Simulation summary

With HSE06 with spin–orbit coupling, we obtain for CB electrons in rhombohedral silver indium sulfide (space group R3̄m, no. 166) a 300 K Seebeck coefficient when doped to 1e+18 carriers per cubic centimeter of -446 μV/K, a 300 K Seebeck coefficient when doped to 1e+19 carriers per cubic centimeter of -252 μV/K and a 300 K Seebeck coefficient when doped to 1e+20 carriers per cubic centimeter of -89 μV/K. Calculations on holes in Pb7SnTe8 (space group Fm-3m) with r²SCAN with spin–orbit coupling (remark: The undoped crystal's own electrons and holes change the coefficient by 10 μV/K or more up to 10¹⁹ per cm³ at 300 K, up to 10¹⁹ at 600 K and up to 10²⁰ at 900 K, and the second set's often at heavier doping and lower temperature too. Those values, of which some even have their sign reversed, hang on the overlap, and on giving electrons and holes the same relaxation time. r2SCAN can close a real gap. HSE06 gives these bands no gap) yield a 300 K Seebeck coefficient when doped to 1e+18 carriers per cubic centimeter of -19 μV/K, a 300 K Seebeck coefficient when doped to 1e+19 carriers per cubic centimeter of 76 μV/K, a 300 K Seebeck coefficient when doped to 1e+20 carriers per cubic centimeter of 141 μV/K and a 300 K Seebeck coefficient when doped to 1e+21 carriers per cubic centimeter of 41 μV/K. With r²SCAN with spin–orbit coupling, we obtain for CB electrons in orthorhombic HfP₂S₆ (space group Fdd2, no. 43) a 300 K Seebeck coefficient when doped to 1e+18 carriers per cubic centimeter of -627 μV/K, a 300 K Seebeck coefficient when doped to 1e+19 carriers per cubic centimeter of -430 μV/K, a 300 K Seebeck coefficient when doped to 1e+20 carriers per cubic centimeter of -238 μV/K and a 300 K Seebeck coefficient when doped to 1e+21 carriers per cubic centimeter of -79 μV/K. Calculations on holes in Ca2Ta2O7 (space group C2/m) with r²SCAN with spin–orbit coupling yield a 300 K Seebeck coefficient when doped to 1e+18 carriers per cubic centimeter of 641 μV/K, a 300 K Seebeck coefficient when doped to 1e+19 carriers per cubic centimeter of 444 μV/K, a 300 K Seebeck coefficient when doped to 1e+20 carriers per cubic centimeter of 259 μV/K and a 300 K Seebeck coefficient when doped to 1e+21 carriers per cubic centimeter of 132 μV/K.